DFT results

According to r2SCAN+rVV10, Hf3Pd4Si4 [Immm] has a density of states within about 0.4 eV of the Fermi level of 0.296 states/eV per atom.
At the r2SCAN meta-GGA level, MnAl [P4/mmm, #123] (spiral magnetic structure, 120° turn angle) shows a density of states within about 0.4 eV of the Fermi level of 0.589 states/eV per atom and a largest spin moment on one atom of 3.086 μB. In experiments on MnAl (τ, P4/mmm), the ordered moment is 1.94 μB (for Mn).
According to r2SCAN meta-GGA, HfFe6Ge4Si2 [P6/mmm, #191] (remark: doubtful: this method may have relaxed the cell to another structure than the given one) has a density of states within about 0.4 eV of the Fermi level of 0.460 states/eV per atom and a largest spin moment on one atom of 2.335 μB.
According to MVS, VSn3S7Se [P3m1, #156] has a density of states within about 0.4 eV of the Fermi level of 0.283 states/eV per atom, a spin polarisation near the Fermi level of 81.68 % and a largest spin moment on one atom of 1.410 μB.
At the TM level, Sc3HfAg4 [P4/mmm] shows a density of states within about 0.4 eV of the Fermi level of 1.048 states/eV per atom.
At the r2SCAN meta-GGA level, NbVPd10 [C2/m, #12] shows a density of states within about 0.4 eV of the Fermi level of 0.758 states/eV per atom, a spin polarisation near the Fermi level of 20.52 % and a largest spin moment on one atom of 1.738 μB.
At the DFT-LDA level, MnFe5Al6 [P4/mmm, #123] (applied [110]–[001] shear of +3.38%) shows a density of states within about 0.4 eV of the Fermi level of 1.179 states/eV per atom, a spin polarisation near the Fermi level of -46.14 % and a largest spin moment on one atom of 1.990 μB.
According to GGA-PBEsol, LaNbVSi2C [P4/mmm, #123] has a density of states within about 0.4 eV of the Fermi level of 0.597 states/eV per atom.
According to HSE06 hybrid DFT, Al6N2P3Sb [Pm, #6] has a density of states within about 0.4 eV of the Fermi level of 0.059 states/eV per atom.
According to GGA-PBEsol, Zn3Hg3Se5Te [C2/m] has a density of states within about 0.4 eV of the Fermi level of 0.326 states/eV per atom.
At the GGA-PBEsol level, Ru3Al2Co7 [P3m1, #156] shows a density of states within about 0.4 eV of the Fermi level of 1.031 states/eV per atom, a spin polarisation near the Fermi level of -22.94 % and a largest spin moment on one atom of 1.739 μB.
At the GGA-PBEsol level, Mn2Co3Pt4Ni3 [P2/m, #10] (under biaxial strain of +4.5% in the (001) plane, other dimensions fixed) shows a density of states within about 0.4 eV of the Fermi level of 1.275 states/eV per atom, a spin polarisation near the Fermi level of -41.73 %, a largest spin moment on one atom of 3.525 μB, an energy relative to the unstrained cell of 61.25 meV/atom and a mean in-plane stress, positive in tension of 16.47 GPa.